| Crystal | Space group | Case | Theory | Remark | Result |
|---|---|---|---|---|---|
| wurtzite GaN | P63mc | Ca on Ga's site next to P on N's site, net spin 0 μB at charge +3 and 1 μB at charge +2, in a metastable form at charge +2 | DD-r2SCAN | it has rearranged away from the named sites; one charge is never the lowest (negative U); the same atoms are lower as another defect | trap level E_t − E_v (+3/+2) 0.88 eV; trap depth E_c − E_t (+3/+2) 2.81 eV |
| amorphous Al2O3 on an amorphous InGaZn4O7 substrate | - | Al atom (bonded to 3 O at 1.76 to 1.78 Å and 1 N at 1.89 Å; bonded to the added N; 5.2 Å into the amorphous Al2O3 from the interface) at an O vacancy with added N (charge +1; 5.3 Å into the amorphous Al2O3 from the interface) in a stack | HSE06 | one small model of the interface | ground-state IAO charge of Al 1.34 e |
| amorphous In-Zn oxide (In:Zn = 1:2) | - | O atom (bonded to 2 In and 2 Zn; 3.01 Å from the defect) at an O vacancy holding one H (charge +1; as H on metal; the missing O was bonded to 3 Zn; nearest metals Zn at 1.7 Å, Zn at 1.8 Å, Zn at 2.7 Å, Zn at 2.9 Å and Zn at 3.2 Å) | HSE06 on r2SCAN geometries | such values missed their lab check; a learned potential made the glass | ¹⁷O NMR quadrupolar coupling parameter C_Q 2.41 MHz |
| the reaction N2H4* → NH2NH* + H* on Ru(0001) precovered with 1.3 hfac per nm² | - | 1.59 nm² cell, hfac: hexafluoroacetylacetonate | optB88-vdW//rev-vdW-DF2 | not checked against measurements | reaction energy for separately adsorbed reactants and products -0.35 eV |
| cubic ZrC | No. 225 | migration of the B interstitial, B2H6/H2 atmosphere at 1 bar per gas, treated as a dilute solid solution with no compound precipitation | r2SCAN+rVV10 + harmonic transition-state theory on rescaled r2SCAN geometries and vibrations | not checked against measurements | log10 P (permeability in atoms/m/s, T = 100 °C) -10.7; log10 P (permeability in atoms/m/s, T = 400 °C) 6.4; log10 P (permeability in atoms/m/s, T = 800 °C) 14.4 |
| non-crystalline In–Ga–Zn oxide with [In]:[Ga]:[Zn] = 3:1:1 | - | O atom (bonded to 2 In and 1 Zn; 1.93 Å from the defect) at an O vacancy holding two H (charge +2; as one H on metal and a hydroxyl; the missing O was bonded to 2 In and 1 Ga; nearest metals Ga at 1.7 Å, In at 2.3 Å, In at 2.9 Å, In at 3.3 Å and Zn at 3.4 Å) | r2SCAN | such values missed their lab check; a learned potential made the glass; includes a lasting rearrangement of the glass | ¹⁷O NMR quadrupolar coupling parameter C_Q -4.91 MHz; EFG tensor asymmetry 0.82 |
| pristine NiSi(010) in the Pnma setting with b as the smallest lattice parameter | - | C atom (bonded to N and 3 C; one of 2 alike) of intact adsorbed W(NtBu)2(NMe2)2, surface coverage 0.44 nm⁻² | PBEsol ΔSCF on r2SCAN+rVV10 geometries | not checked against measurements; the thin slab distorts; the surface is metastable, as it has a lower form; partly dissociated, with a bond stretched by over 18% | core-level C 1s binding-energy shift (relative to C bonded to N and 3 C in gaseous W(NtBu)2(NMe2)2, after adding the adsorbate-free surface's work function) -0.17 eV |
| zircon-type ZrSiO4 | - | La–vacancy complex (La_Zr–Vac_O), charge 0, spin 1/2, about Cs symmetry, nucleus: O with 1 Si at 1.63 Å and 2 Zr at 2.13 to 2.34 Å, 3.3 Å from the atom with the most spin, mean of 2 alike | r2SCAN on HSE06 geometries | this charge is never the stable one | N↑ − N↓ in the atom's Voronoi cell 0.021 electrons |
| homogeneous gas-phase protolytic reaction between MoOCl3I and HI producing MoOCl2I2 and HCl | - | - | PW6B95-D3(BJ)//ωB97X-D3(BJ) | the same calculation in ωB97M-V missed its lab check on activation energies | ΔH‡(298 K) relative to separated reactants on the singlet surface 36.0 kJ/mol |
| cyclo[C(CH3)(SiI3)CHCHCHCH]* → (MeCp)* + SiI3* on the Si-terminated ZrSi2(021) surface (axes c < a < b) | - | - | harmonic transition-state theory on RPBE//rev-vdW-DF2 | - | base-10 logarithm of the per-site reverse rate constant in s⁻¹ at 300 °C and unit coverages -5.0; base-10 logarithm of the reactive sticking coefficient at 300 °C -18.6 |
| Ge(100)-(2×1), with one OH and one H on each dimer, and every OH on the same side of the row | - | surface Ge atom (bonded to O and 2 Ge, and to F of the adsorbate; 1.7 Å below the adsorbate-free surface's top heavy atom) beside reacted XeF2 (split into Xe (with no bond to the surface) and 2 × F (on Ge)), coverage 0.78 per nm² | PBEsol ΔSCF on r2SCAN+rVV10 geometries | its lab check passed, but had no case like this; a 3p hole stands in for the 3d one; other products may be lower | BE(Ge 3d5/2) relative to E_vac of the surface prior to adsorption (single-line experimental calibration) 35.07 eV; E_B(Ge 3d5/2) − E_B(substrate Ge 3d5/2) 1.20 eV |
| amorphous HfO2 between TaN(001) electrodes with 4.8 more O per nm² | - | N vacancy (0.3 Å outside the electrode's outer plane; nearest its centre are O at 1.1 Å, Ta at 2.0 Å and Ta at 2.1 Å) in a stack | PBEsol on r2SCAN geometries | atoms' shifts narrowly missed their lab check; one small model of the interface; the stack has a lower, rebuilt form; includes a wider rearrangement of the stack; atoms move off their sites | change in initial-state Hf 4f binding energy caused by the defect at one atom 2.7 Å from its centre 0.02 eV; change in initial-state O 1s binding energy caused by the defect at one atom 2.8 Å from its centre 0.17 eV; change in initial-state O 1s binding energy caused by the defect at one atom 2.9 Å from its centre -0.19 eV; change in initial-state O 1s binding energy caused by the defect at one atom 3.0 Å from its centre 0.11 eV; change in N 1s binding energy on introducing the defect (initial-state model, single atom, lower in value of 2 kinds of site 3.1 Å from the defect centre) -0.23 eV; initial-state contribution to the defect-induced N 1s binding-energy shift ΔE_B of an individual atom 3.1 Å from the defect center (algebraically higher of 2 distinct shifts at that distance) 0.18 eV |
| the reaction TiCpCl3* + SiCl3* → TiCpCl2* + SiCl4* on Si/Ti-terminated Ti5Si3(0001) | - | - | RPBE//rev-vdW-DF2 | this method puts whole depositions too far uphill; the program warned about an electronic state; an adsorbate's ring lies on the surface, and has nearly left its metal | reaction energy for separately adsorbed reactants and products 0.42 eV |
| amorphous In-Ga mixed oxide with a molar In-to-Ga ratio of 2:1 | - | Ga atom (bonded to 4 O at 1.84 to 1.87 Å), quenched structure 3, no defects | r2SCAN | such values missed their lab check; a learned potential made the glass | ⁷¹Ga C_Q 17.8 MHz; EFG tensor asymmetry 0.46 |
| GeH4 adsorbed at the a-HfO2 surface with an F density of 6.7 per nm² | - | associative (non-dissociative) adsorption at 0.84 nm⁻² | RPBE-D3//r2SCAN+rVV10 | not checked against measurements; one small patch, and a learned potential made the glass; the surface is metastable, as it has a lower form | electronic adsorption energy ΔE_ads, exothermic negative -0.47 eV |
| Si–N bond cleavage in the silicon nitride cluster model Si(NH2)(OH)2-N(SiH3)2 by HF with HCl in aqueous solution | - | 1 M pre-complexed etchant, +3 explicit H2O, associative route | LC-ωPBE-D3(BJ)/SMD//B3LYP-D4 | this method missed its lab check | free energy of the pre-reaction complex with respect to the isolated reactants at 25 °C -26.1 kJ/mol; ΔG‡(TS1) vs. separated reactants (Si–F formation, 25 °C) -6.7 kJ/mol; G(first intermediate, adduct) − G(separated reactants) at 25 °C -38.9 kJ/mol; ΔG(separated reactants → TS2) at 25 °C (H transfer) -18.4 kJ/mol; relative Gibbs energy of the adduct INT2 (25 °C, separated reactants as zero) -50.2 kJ/mol; ΔG‡ for Si-N bond cleavage via TS3 measured from the separated reactants at 25 °C -35.5 kJ/mol |
| gaseous TiCl4 | - | name: titanium tetrachloride | G0W0@ωB97X-D3(BJ)//ωB97X-D3(BJ) | not checked against measurements | ionization energy of occupied level 7, counted from the highest, degenerate levels grouped 25.8 eV |
| amorphous Ga-Zn mixed oxide with a molar Ga-to-Zn ratio of 1:5 | - | metal with a share of the trapped electrons at interstitial H (charge -1; with two electrons trapped on metals) | HSE06 ΔSCF on r2SCAN geometries | not checked against measurements; a learned potential made the glass; without the cell's charged background, about 0.2 eV higher per unit of positive charge; some sites may ionize in a larger cell; most sites include a lasting rearrangement of the glass; most sites are probably less stable than at charge +1 | Ga 2p BE shift vs. the defect-free film's Ga mean (average of 11 Ga sites) -0.58 eV; Ga 2p CLS (min. of 11 Ga sites, site BE minus average Ga BE in the defect-free film) -1.09 eV; Ga 2p BE shift vs. the defect-free film's Ga mean (highest of 11 sites occupied by Ga) -0.22 eV |
| regular Hf-O bond near the interface of HfO2/nitrided SiO2 on Si(001) | - | 1.1 Å into the amorphous SiO2 from interface 2, the first interface of SiO2 with HfO2, total charge 0, reaction: Hf-O + HF → Hf-F + H-O | RPBE | one path at one site in one model; may include a change elsewhere in the stack; not checked against measurements | relative energy of the initial state (zero: separated neutral site and HF gas molecule) 0.12 eV |
| amorphous Ta3N5 | - | reaction Ta-N + HCl → Ta-Cl + H-N of one molecule with one Ta-N bond, at one 1.92 Å bond picked for a low transition state, with the attacked Ta bonded to 5 N, and the leaving N to 3 Ta at angles of 104° and 141° to the bond | r2SCAN+rVV10 | this method missed its lab check on reaction energies; a learned potential made the glass; other bonds change too; the search is unsure in glasses with a metal; the molecule falls apart with no barrier; the attacked bond doesn't fully break | ΔE_rxn (vs. free molecule + empty glass, negative = favourable) 0.09 eV |
| rutile SnO2 | - | Tc on the Sn site, spin state with total moment 2 μB for defect charge +1 and 3 μB for defect charge 0 | r2SCAN | - | ΔQ in the one-dimensional configuration coordinate diagram (+1/0) 1.15 amu^½ Å; largest atomic displacement between the +1 and 0 charge states 0.07 Å |
| otherwise H-terminated Si(001)-(2×1) with rebonded SB steps | - | reaction SiH2Br2(g) → SiH2Br* + Br* (dissociative adsorption) at two neighbouring rebonded atoms at a step's foot (bare Si and bare Si), 4.73 nm² simulation cell | rev-vdW-DF2//r2SCAN+rVV10 | r2SCAN+rVV10 missed its lab check on barriers; a lower path may exist | transition-state energy relative to the adsorbed state 0.03 eV; ΔE_TS with reactants at infinite separation as reference -0.59 eV; reverse activation barrier E_a(rev) 2.13 eV; overall barrier height, largest energy difference between any state and a later, higher one 0.03 eV |
| clean copper (110) surface | - | ordered monolayer of the phosphonic acid C6H7O3P (R-PO(OH)2 → RPO3H* + ½ H2, R = phenyl), molecules packed at 3.19 per nm², 2 to a cell | rev-vdW-DF2 | this kind of calculation missed its lab check | coating thickness t (highest atom of the surface before coating to highest atom of the monolayer, H ignored) 6.5 Å |
| cubic AlRu | No. 221 | vacancy-mediated migration of Y, Ru sublattice, paired with V_Ru, rich limits at the elemental references or the onset of spontaneous vacancy formation, other compounds not considered | optB86b-vdW on r2SCAN geometries | the same calculation in r2SCAN missed its lab check; an upper bound; diffusion in real samples may be far faster | activation energy of diffusion with equilibrium vacancies, Ru-rich 3.59 eV; activation energy of diffusion with equilibrium vacancies, Al-rich 2.34 eV |